Calculated properties

Formula	Method	Calculated direct band gap [eV]	Volumetric mass density [g/cc]	Decomposition energy (negative if stable) [meV/atom]
monoclinic yttrium oxide hydroxide	PBE0	6.59	4.59	-19